Computed values

At the r2SCAN level, the (41-50) La<sub>3</sub>Au<sub>4</sub> surface in R-3, #148 shows an E<sub>vac</sub> − E<sub>F</sub> of 2.9 eV.
According to r2SCAN, the (110) surface of LiPdAl2 in Fm-3m has an E<sub>vac</sub> − E<sub>F</sub> of 3.7 eV.
At the r2SCAN level, the (111) Zr<sub>2</sub>CoAs surface in P2<sub>1</sub>/m, #11 shows an E<sub>vac</sub> − E<sub>F</sub> of 3.9 eV.
According to r2SCAN, the (113) HfZnGe<sub>2</sub> surface in P4/nmm, #129 has an E<sub>vac</sub> − E<sub>F</sub> of 4.4 eV.
At the r2SCAN level, the (10-10) surface of Sc2AlH2 in P-3m1 shows an E<sub>vac</sub> − E<sub>F</sub> of 3.5 eV.
At the r2SCAN level, the (010) Cu<sub>2</sub>Mo<sub>3</sub>Se<sub>4</sub> surface in P-1, #2 shows an E<sub>vac</sub> − E<sub>F</sub> of 5.1 eV.
According to r2SCAN, the (110) LaMg<sub>2</sub>Si<sub>2</sub> surface in P4/mmm, #123 has an E<sub>vac</sub> − E<sub>F</sub> of 3.7 eV.
According to r2SCAN, the (116) MgGaAl surface in I4<sub>1</sub>/amd, #141 has an E<sub>vac</sub> − E<sub>F</sub> of 3.8 eV.
According to r2SCAN+rVV10, the (010) surface of Gd2Os in P21/m has an E<sub>vac</sub> − E<sub>F</sub> of 3.0 eV.
According to r2SCAN, the (3-1-24) surface of Sc3Ni2 in R-3 (no spin) has an E<sub>vac</sub> − E<sub>F</sub> of 3.4 eV.
At the r2SCAN level, the (001) Ti<sub>2</sub>NbSn surface in Cmcm, #63 shows an E<sub>vac</sub> − E<sub>F</sub> of 4.3 eV.
At the r2SCAN level, the (11-21) LaAg<sub>2</sub>Ga<sub>3</sub> surface in P6/mmm, #191 shows an E<sub>vac</sub> − E<sub>F</sub> of 4.0 eV.
At the r2SCAN level, the (310) Ti<sub>2</sub>Ga<sub>3</sub> surface in P4/m, #83 shows an E<sub>vac</sub> − E<sub>F</sub> of 4.2 eV.
At the r2SCAN level, the (112) Mn<sub>2</sub>Ni<sub>5</sub>Ge surface in P4/mmm, #123 shows an E<sub>vac</sub> − E<sub>F</sub> of 4.7 eV.
According to PBEsol, the (310) Zr<sub>4</sub>NbC<sub>4</sub> surface in I4/m, #87 has an E<sub>vac</sub> − E<sub>F</sub> of 3.7 eV.
According to r2SCAN, the (100) Ti<sub>5</sub>Al<sub>2</sub>Sn surface in I4/mmm, #139 has an E<sub>vac</sub> − E<sub>F</sub> of 4.1 eV.
According to r2SCAN, the (110) surface of Mg2Ir5AlB2 in P4/mbm has an E<sub>vac</sub> − E<sub>F</sub> of 4.3 eV.
According to r2SCAN+rVV10, the (010) surface of Dy2SbSe in Pmmn has an E<sub>vac</sub> − E<sub>F</sub> of 3.2 eV.
At the r2SCAN level, the (11-20) PrMg<sub>2</sub>Ni<sub>8</sub>Pd surface in R-3m, #166 shows an E<sub>vac</sub> − E<sub>F</sub> of 3.9 eV.
According to r2SCAN, the (110) surface of Ti3Cu4 in I4/mmm has an E<sub>vac</sub> − E<sub>F</sub> of 4.5 eV.
According to r2SCAN, the (210) LuNiGa surface in Pnma, #62 (nonmagnetic calculation) has an E<sub>vac</sub> − E<sub>F</sub> of 3.7 eV.
According to r2SCAN, the (10-14) surface of Y4HfN4 in R-3m has an E<sub>vac</sub> − E<sub>F</sub> of 2.8 eV.
At the r2SCAN level, the (130) surface of Hf3ZnN in Cmcm shows an E<sub>vac</sub> − E<sub>F</sub> of 3.9 eV.
At the r2SCAN level, the (013) NdNiRu surface in Imma, #74 shows an E<sub>vac</sub> − E<sub>F</sub> of 3.4 eV.